## Be3Zn2CdSe3Te3 (space group Cm)
DFT-r2SCAN results
cell volume per atom: 23.9 A^3/atom

## ordered In$_{0.2}$Al$_{0.8}$P$_{0.8}$Sb$_{0.2}$ (space group Imm2)
DFT-r2SCAN results
cell volume per atom: 23.0 A^3/atom